First-principles data

compound & space group & system & theory & surface energy [J/m²] \\
\hline
Ca3Mg2In2 & Immm & (100) surface, 9.3 Å film & r2SCAN meta-GGA & 0.6 \\